Calculated properties

r2SCAN+rVV10, averaged at 300 K run on spinel zinc thioaluminate finished: mean hole effective mass mh* = 0.73 m_e
r²SCAN run on KScSe2 (R-3m) finished: total magnetic moment per atom = 0.00 μB/atom
r2SCAN+rVV10 run on RbKPdTe2 (Pmmn) finished: total magnetic moment per atom = 0.00 μB/atom
r²SCAN run on Mg4O3(CN2) (R-3m) finished: computed Eg = 4.28 eV
GGA-PBE run on Y2RuRhB4 (P21/m) finished: average volume per atom = 12.6 Å3/atom
r2SCAN+rVV10 run on SrS7O22 (P1) finished: total magnetic moment per atom = 0.00 μB/atom
r²SCAN run on Y3CdO (Pm-3m) finished: total magnetic moment per atom = 0.00 μB/atom
r²SCAN run on Zr6MoTe2 (P-62m) (remark: the magnetic order is undecided) finished: highest magnetic moment on any atom = 0.21 Bohr magnetons, magnetization = 0.07 T, magnitude of the spin polarization at the Fermi level = 45 %, ferromagnetic stabilization energy relative to the lowest competing magnetic order = 1 meV per magnetic atom
DD-RSH-CAM with spin-orbit coupling run on Cs2NaAlAs2 (Ibam) finished: computed Eg = 2.47 eV
r²SCAN run on VMo2Re (Fm-3m) finished: E_form = -0.16 eV atom⁻¹
r2SCAN+rVV10 run on Pd3Te2 (R32) finished: E_form = -0.39 eV atom⁻¹
r2SCAN, from the optical spectrum run on Ca2HgZn2 (I4/mmm) finished: plasma frequency of the Drude term = 5.54 eV
r²SCAN run on BaBrO2(ClO2) (Cm) finished: computed smallest valence-to-conduction band separation at the same k-point = 2.67 eV
r2SCAN+rVV10 run on Zn2(NO3)Cl3 (C2) finished: E_form = -1.00 eV atom⁻¹
r²SCAN run on SnGeSi2 (I-42d) finished: average volume per atom = 24.1 Å3/atom
Boltzmann equation in PET-MAD, on a structure that the potential relaxed and DFT didn't run on FePSe (P21212), temperature: 300 finished: mean phonon thermal conductivity κph at 300 K from the Peierls-Boltzmann equation with a learned interatomic potential = 23.55 W m⁻¹ K⁻¹, lattice thermal conductivity (LTC) along the highest-LTC direction, MLFF-based BTE, 300 K = 26.01 W m⁻¹ K⁻¹, MLIP-BTE phonon thermal conductivity at 300 K, minimised over all directions = 19.74 W m⁻¹ K⁻¹, lattice thermal conductivity anisotropy ratio κ_max/κ_min at 300 K (BTE, machine-learned potential) = 1.32, Tr(κL)/3 of the isotope-pure crystal at 300 K from the phonon Boltzmann equation with an ML interatomic potential = 25.48 W m⁻¹ K⁻¹, phonon ⟨Γ/ω⟩ at 300 K (MLIP, BTE) = 0.3 %
r²SCAN run on NaInS2 (Pna21) finished: E_form = -1.07 eV atom⁻¹
r²SCAN run on V2CrOs2Si (P-3m1) finished: computed Eg = 0.00 eV
DD-r2SCANH with spin-orbit coupling run on Ba2BiScO5 (I4mm) finished: computed Eg = 4.42 eV
r²SCAN run on ScHfTi2N4 (P63/mmc) finished: density = 7.48 g cm⁻³, energy above the convex hull of competing phases = 54 meV atom⁻¹, atomization energy per atom = 6.84 eV atom⁻¹, DOS at the Fermi level = 0.38 per eV per atom
HSE run on WSF4 (I4mm) finished: computed Eg = 4.63 eV
a learned potential, which relaxed it where DFT didn't run on LiMoBeB3 (P3m1) finished: MLIP-relaxed volume = 9.44 Å3/atom, E_form (relaxed and evaluated with an ML potential) = -0.102 eV atom⁻¹, MLIP E_hull (MLIP-relaxed structure) = 200 meV atom⁻¹
r²SCAN run on TaO (Fm-3m) finished: computed Eg = 0.00 eV
r2SCAN+rVV10 run on ZnAl2GeN4 (Pmn21) finished: average volume per atom = 10.8 Å3/atom